Computed values

Calculations on the reaction O-AlH2(NEtMe2)* + H2O → O-AlH(OH)(NEtMe2)* + H2 (co-reactant's ligand exchange; following O-H* + AlH3(NEtMe2) → O-AlH2(NEtMe2)* + H2; the grafted Al is bonded to one O of the surface) on hydroxylated α-cristobalite SiO2(101) (single silanols, 4.9 OH/nm²) (1.63 nm² supercell) with r2SCAN+rVV10 yield a vacuum-aligned highest occupied eigenvalue of the initial slab of -6.58 eV, an E_LUMO − E_vac of the slab before reaction of -0.93 eV and an out-of-plane dipole moment change per cell from the starting surface to the transition state (outward positive) of 0.03 e Å.